Computed values

fcc Rh Σ9 (221)[1-10] symmetrical tilt grain boundary with Ti impurity (one Rh atom replaced by solute per 0.87 nm² of GB, 0.6 Å from the boundary plane) was studied in r2SCAN meta-GGA (remark: this method missed its lab check), where its segregation energy ΔE_seg from a bulk Rh substitutional site (negative if bound) equals 0.24 eV.